Simulation summary

compound	system	method	remark	mean electronic polarisability at zero frequency [Å^3]
gaseous Ru(OH)2	name: dihydroxoruthenium	ωB97M-V without VV10//ωB97X-D3(BJ)	not checked against measurements	6.92
gaseous tBu-amd	name: the neutral radical of the N,N'-di-tert-butylacetamidinato ligand	ωB97M-V without VV10//ωB97X-D3(BJ)	not checked against measurements	21.6
gaseous AsOBr3	name: tribromooxoarsenic	ωB97M-V without VV10//ωB97X-D3(BJ)	not checked against measurements	15.0
gaseous Ru(allyl)Br	name: (allyl)bromoruthenium	ωB97M-V without VV10//ωB97X-D3(BJ)	not checked against measurements	14.3